Calculated properties

Formula & Symmetry & System & Theory & Remark & Result & expt. \\
\hline
orthorhombic tungsten disilicide (WSi$_{2}$) & Immm, #71 & $\mathrm{Zn_{Si}}$, doped at 1 in 18, biaxially strained by -0.5% in the (100) plane & PBEsol & - & energy of substitution 1.3 eV & - \\
Ti4Nb3Al9 & P4/mmm & neutral Al vacancy (next to 8 Al and 4 Ti), 32-atom cell & r2SCAN & doubtful: the average over energy may be far from the value at the Fermi level itself, and can even change the other way & density of states within about 0.4 eV of the Fermi energy 0.596 states/eV per atom & - \\
Fe3Co & Cmmm & (010) surface, 4.0 Å film & PBE & - & density of states within about 0.2 eV of the Fermi energy 1.004 states/eV per atom; degree of spin polarisation around E$_{F}$ -55.14 %; largest on-site spin moment 2.737 μ_B & - \\
α-Sn & Fd-3m & B substituting for Sn, 1 in 32 & r2SCAN & - & lattice parameter along the a axis 6.474 angstrom; mean dopant-site bond length (CN = 4) 2.346 angstrom; change in average atomic volume -4.196 % & - \\
hexagonal Au$_{2}$AgSn & P$\bar{6}$m2, #187 & $\mathrm{As_{Sn}}$, site fraction 1/8 & LDA & - & density of states within about 0.4 eV of the Fermi energy 0.447 states/eV per atom & - \\
trigonal ScInN$_{2}$(11$\bar{2}$0) slab & P3m1, #156 & film thickness 3.5 Å & HSEsol & - & calculated minimum direct band gap 2.647 eV & - \\
O3-NaTiO$_{2}$ & - & - & revTPSS & - & density of states within about 0.4 eV of the Fermi energy 0.487 states/eV per atom & - \\
monoclinic FeTi$_{2}$S$_{4}$(001) slab & C2/m, #12 & film thickness 5.1 Å & PBEsol & doubtful & electron work function 5.1 eV & - \\
beta-silicon carbide & - & - & PBE & - & low-frequency dielectric constant 10 & static permittivity = 10 (3C) \\
rhombohedral silver indium telluride (AgInTe$_{2}$) & R3m, #160 & (11$\bar{2}$0) surface plane, film thickness 4.4 Å & revPBE & - & electron affinity (EA) 3.6 eV & - \\
LaBi2GaBr3 & P4/mmm & - & PET-OMAD-S (machine-learned potential) & - & ω$_{max}$(Γ) of the simulation cell 150.4 cm⁻¹ & - \\
NbSiC2 & P63mc & - & PBEsol & - & density of states within about 0.2 eV of the Fermi energy 0.423 states/eV per atom & - \\
trigonal In$_{2}$AlPAs$_{2}$ & P3m1, #156 & $\mathrm{V_{As}}$[0] (next to 1 Al and 3 In), 24-atom host supercell & PBE & - & mean outward relaxation of the nearest neighbours around the defect -0.192 angstrom; maximum displacement of a host atom from its unrelaxed position 0.348 angstrom & - \\
rhombohedral ZrTaC$_{2}$ & R$\bar{3}$m, #166 & $\mathrm{V_{C}}$[0], 28-atom host supercell & PBEsol & - & mean outward relaxation of the nearest neighbours around the defect 0.084 angstrom; maximum displacement of a host atom from its unrelaxed position 0.105 angstrom & - \\
Na2PtH6 & Fm-3m & Pb substituting for Na, 1 in 8 & PBEsol & doubtful & total spin moment per cell 0.333 μ_B; largest on-site spin moment 0.014 μ_B & - \\
hexagonal WVN$_{2}$ & P6$_{3}$/mmc, #194 & $\mathrm{B_{i}}$[0], 32-atom host supercell & PBE & - & density of states within about 0.4 eV of the Fermi energy 0.320 states/eV per atom & - \\
hexagonal MoAl$_{5}$ & P6$_{3}$22, #182 & $\mathrm{V_{Al}}$[0] (site 2 of 3), 48-atom supercell, Mo-rich conditions & PBEsol & doubtful & ΔE$_{f}$ 1.7 eV & - \\
trigonal MoSiC$_{2}$(11$\bar{2}$0) slab & P3m1, #156 & film thickness 7.8 Å & PBE & - & γ$_{surf}$ 1.9 J/m^2 & - \\
InSb$_{3}$SeS$_{2}$Te$_{3}$ & - & 2D sheet & HSE06@PBE & doubtful & electron affinity (EA) 4.7 eV & - \\
orthorhombic TiNbSi$_{4}$(010) slab & Amm2, #38 & film thickness 7.0 Å & PBE & - & electron work function 4.5 eV & - \\
delta-tungsten mononitride & P$\bar{6}$m2, #187 & - & PBE & - & density of states within about 0.2 eV of the Fermi energy 0.515 states/eV per atom; average Fermi velocity 7.066 10⁵ m/s & - \\
tetragonal ZrHfO$_{4}$ & P$\bar{4}$m2, #115 & - & PBEsol & - & lattice parameter along the a axis 3.569 angstrom; length of lattice vector c 5.154 angstrom & - \\
hexagonal Ge$_{3}$Si$_{3}$N$_{8}$ & P$\bar{6}$, #174 & $\mathrm{C_{N}}$ (next to 1 Ge and 2 Si), site fraction 1/24 & HSE06@PBE & - & calculated occupied-unoccupied gap 2.139 eV; total spin moment per cell 1 μ_B; largest on-site spin moment 0.235 μ_B & - \\
BaFe2Al9 & P6/mmm & Cu substituting for Fe, 16.7% Cu & vdW-DF-C09 & doubtful & density of states within about 0.4 eV of the Fermi energy 0.379 states/eV per atom & - \\